First-principles data

Compound	Symmetry	Case	Method	Signed HSE06 gap of the bands employed (negative when valence and conduction bands overlap) [eV]
pyrite-type MgTe2	Pa-3	temperature: 600, bands: hse06, doping: 21	r2SCAN's bands fitted to HSE06's (without spin-orbit coupling)	1.87